We ran HSE06 hybrid DFT on monoclinic TiSi11N16 in Pm, monoclinic and found that its energy of formation is -1.2 eV/atom.
We ran r2SCAN meta-GGA on monoclinic TaHfLuN4 in P21/c, monoclinic and found that its energy of formation is -1.7 eV/atom.
We ran r2SCAN+rVV10 on rhombohedral CuTb8Ag8Rb15Cl48 in R3m, rhombohedral and found that its energy of formation is -2.1 eV/atom.
We ran r2SCAN meta-GGA on orthorhombic BiMn2 in Cmcm, orthorhombic and found that its energy of formation is 0.1 eV/atom.
In experiments on Mn3Al2Si3O12 (Ia-3d), the formation enthalpy is -5693.6 kJ/mol (spessartine, 298 K). When Mn3Al2Si3O12 in Ia-3d is calculated with r2SCAN+U, the energy of formation is -2.9 eV/atom.
When tetragonal Zn3K4H2F8 in I4/mmm, tetragonal is calculated with r2SCAN meta-GGA, the energy of formation is -2.3 eV/atom.
In experiments on GaAsO4 (P3121), the formation enthalpy is -240.6 kcal/mol (298 K). We ran r2SCAN meta-GGA on tetragonal GaAsO4 in I-4, tetragonal and found that its energy of formation is -1.6 eV/atom.
When Sr4Bi6O13 in Amm2 is calculated with HSE06 hybrid DFT, the energy of formation is -1.8 eV/atom.
When TlRuTeO6 in P-31c is calculated with r2SCAN meta-GGA, the energy of formation is -1.0 eV/atom.
As measured, Sb2O5 (C2/c) has a formation enthalpy of -234 kcal/mol (298 K). When monoclinic Sb2O5 in C2/c, monoclinic is calculated with r2SCAN+rVV10, the energy of formation is -1.5 eV/atom.
When hexagonal Cr12V9Nb16CsSi6Sb2 in P-6m2, hexagonal is calculated with r2SCAN meta-GGA, the energy of formation is -0.2 eV/atom.
We ran r2SCAN+U on tetragonal Ca6CoFeSe8O24 in I-4, tetragonal and found that its energy of formation is -1.9 eV/atom.
We ran r2SCAN meta-GGA on monoclinic HfInLaBaO6 in Pc, monoclinic and found that its energy of formation is -3.2 eV/atom.
We ran r2SCAN meta-GGA on Sr5MgP2F in I4/mcm and found that its energy of formation is -1.4 eV/atom.
When wurtzite-derived BeCN2 is calculated with HSE06 hybrid DFT, the energy of formation is -0.4 eV/atom.
We ran HSE06 hybrid DFT on tetragonal PaGaO4 in I41/a, tetragonal and found that its energy of formation is -3.0 eV/atom.